Compound; System; Theory; Remark; Result
H-capped Si₀.₅Ge₀.₅(100)-(2×1) surface (one H per dimer atom) to which 6.5 O per nm² have been added; recoil ejection of SiHO2 from the surface, kick along the outward normal to the group SiHO2 as a whole with ligands that it shared with its neighbours, which has 1 Si-O, 1 O-Ge and 1 O-Si bonds to the surface and whose Si lies 1.21 Å below the highest atom, 1.22 nm² cell at 0 K, one trajectory after a recoil of 16.16 eV; r²SCAN molecular dynamics; -; "increase in potential energy at t = 7.74 fs 3.16 eV; increase in potential energy at t = 16.42 fs 6.53 eV; increase in potential energy at t = 26.92 fs 8.21 eV; increase in potential energy at t = 38.92 fs 9.71 eV; increase in potential energy at t = 52.79 fs 10.35 eV; increase in potential energy at t = 68.34 fs 10.26 eV"
bare amorphous Al₂O₃; one impact of a neutral 25 eV H atom, normal incidence, aimed 0.1 Å from the highest Al atom, along a line passing 0.10 Å from Al 0.5 Å below the top and 1.69 Å from O at the top, slab at 0 K, depths measured down from the host's highest atom, negative above it; r²SCAN molecular dynamics; "one trajectory, not a mean; a learned potential made the glass"; "increase in potential energy at t = 5.7 fs 0.82 eV; increase in potential energy at t = 6.7 fs -0.11 eV; increase in potential energy at t = 7.6 fs 0.04 eV; increase in potential energy at t = 8.6 fs 0.15 eV; increase in potential energy at t = 48.8 fs 1.95 eV"